DFT results

Task: estimate the PBEsol result for Ba₂GaSnAs [P2₁/m].
Answer: G_Hill 14.71 GPa, Hill Young's modulus EH 37.68 GPa, ν_VRH 0.281, polycrystalline longitudinal sound velocity 3.050 km/s, transverse acoustic velocity vT in polycrystalline form 1.683 km/s and elastic-constant Debye temperature TD 171.7 K

Q: What does PET-OMAD-S (machine-learned potential) give for In₂Al₃P₃Sb₂ [R3m]?
A: The G_Hill is 26.84 GPa, the Hill Young's modulus EH is 70.18 GPa, the elastic stiffness coefficient c11 is 96.43 GPa, the elastic stiffness coefficient c12 is 43.78 GPa, the elastic stiffness coefficient c13 is 36.25 GPa and the elastic stiffness coefficient c33 is 122.3 GPa.